Simulation summary

| Crystal | Symmetry | System | Method | Remark | Result |
|---|---|---|---|---|---|
| Mn$_{4}$NdCa$_{3}$O$_{12}$ | Pm | - | PBE+U | - | a-axis lattice constant 5.357 Å; unit cell dimension b 7.685 Å; length of lattice vector c 5.431 Å; β (conventional cell) 90.00 deg |
| W2CoNi | Fm-3m | at 6 GPa | PBEsol | - | D(E) averaged from about 0.2 eV below to about 0.2 eV above E$_{F}$ 1.502 states/eV per atom |
| RbCd2AsSe | I-4m2 | - | SCAN | doubtful: it includes the strain energy of another functional's geometry | enthalpy of formation -0.52 eV/atom |
| Fe$_{5}$Pd | P-6m2 | - | SevenNet-l3i5 (machine-learned potential) | - | bulk modulus B 164 GPa |
| SnBiSbTe4 | - | sheet, +1.5% biaxial strain in its plane | GLLB-SC | - | m$_{e}$* 0.13 m_e |
| GaInTe$_{2}$ | - | atomically thin sheet | optB88-vdW | - | calculated energy band gap 1.36 eV |
| Cd7SeSTe5 | Cm, monoclinic | at the lattice parameters of Hg7SeSTe5 | r2SCAN | - | m$_{e}$* 0.09 m_e |
| PdTe$_{2}$ (palladium ditelluride) | P-3m1 | -2% biaxial strain in the (0001) plane | PBE | doubtful | ΔE vs. the undeformed cell 7.427 meV per atom |